{"compound": "tetragonal CsKMg2Sb2", "space_group": "No. 99", "method": "r2SCAN", "elastic constant C33 [GPa]": 20.91, "elastic constant C44 [GPa]": 6.80, "Poisson's ratio (Hill average)": 0.242, "longitudinal speed of sound in a polycrystal [km/s]": 3.050, "transverse speed of sound in a polycrystal [km/s]": 1.779, "elastic Debye temperature [K]": 179.4}
{"compound": "tetragonal Sc5Pd4Au", "space_group": "No. 123", "method": "PBEsol", "elastic constant C33 [GPa]": 171.9, "elastic constant C44 [GPa]": 48.57, "Poisson's ratio (Hill average)": 0.336, "longitudinal speed of sound in a polycrystal [km/s]": 4.793, "transverse speed of sound in a polycrystal [km/s]": 2.381, "elastic Debye temperature [K]": 305.0}
{"compound": "tetragonal HfGe2BiO8", "space_group": "No. 119", "method": "PBEsol", "elastic constant C33 [GPa]": 377.6, "elastic constant C44 [GPa]": 71.29, "Poisson's ratio (Hill average)": 0.323, "longitudinal speed of sound in a polycrystal [km/s]": 6.021, "transverse speed of sound in a polycrystal [km/s]": 3.081, "elastic Debye temperature [K]": 444.1}
{"compound": "TaMo4CN4", "space_group": "P3m1", "method": "PBEsol", "elastic constant C33 [GPa]": 809.5, "elastic constant C44 [GPa]": 171.4, "Poisson's ratio (Hill average)": 0.258}